Calculated properties

| compound | space group | case | method | remark | result |
|---|---|---|---|---|---|
| tetragonal Cs2VF4 | I4/mmm, tetragonal | (100) surface, 10.6 Å thin film | HSE03 | not the ground state | calculated band gap 1.52 eV |
| Mo3Pd2N | P4132 | - | vdW-DF3-opt1 | - | density of states N(E) averaged over approximately EF ± 0.4 eV 0.554 states/eV per atom |